When KLiPRb in P2$_1$/m is calculated with DFT (LDA) (remark: doubtful: it includes the strain energy of another functional's geometry), the formation energy from the elements is -0.5 eV atom⁻¹. When CaO$_4$SnSr in Cmcm is calculated with MACE-MPA-0 (machine-learned potential), the formation energy from the elements is -2.5 eV atom⁻¹. We ran DFT-PBEsol on As$_6$Ba$_4$BiLi$_8$Sn in I$\bar{4}$2m and found that its formation energy from the elements is -0.8 eV atom⁻¹. We ran AM05 on F$_5$GaMg in P$\bar{1}$ and found that its formation energy from the elements is -3.0 eV atom⁻¹. When Na2TeO4 (phase not stated) is measured, the formation enthalpy is -1270.7 kJ/mol (298 K). When sodium tellurate(VI) in Cmcm is calculated with revTPSS (remark: doubtful: it includes the strain energy of another functional's geometry), the formation energy from the elements is -1.3 eV atom⁻¹. We ran DFT (r2SCAN) on Co$_3$Nb$_2$Sn$_2$ in R3m (remark: doubtful: it includes the strain energy of another functional's geometry) and found that its formation energy from the elements is -0.2 eV atom⁻¹. We ran hybrid DFT (HSE06) on S$_8$SnVW$_2$ in P3m1 (remark: doubtful: it includes the strain energy of another functional's geometry) and found that its formation energy from the elements is -0.5 eV atom⁻¹. We ran DFT-PBEsol on ordered Cd$_{0.5}$Mg$_{0.5}$S$_{0.5}$Te$_{0.5}$ in I$\bar{4}$m2 and found that its formation energy from the elements is -0.7 eV atom⁻¹.